crystal	symmetry	theory	remark	result	expt.
TbFeO3	Pnma	HSE06	4f levels left out	computed least direct gap 3.62 eV; computed band gap with spin-orbit coupling 3.62 eV	-
Rb3Cu2Cl9	R-3c	r2SCAN	-	largest atomic moment 0.81 μB; magnetisation 0.00 T; lead of parallel spins over the best other order -20 meV per magnetic atom	-
Ti4B2N	C2/m	r2SCAN	-	bulk modulus 201 GPa	-
B2O3	Cc	r2SCAN+rVV10	-	shear modulus 14 GPa; Young's modulus 33 GPa	B2O3 (amorphous): shear modulus = 6.4 GPa (solid-like (unrelaxed) modulus of the glass); B2O3 (amorphous, glass): Young's modulus = 17.4 GPa (ultrasonic)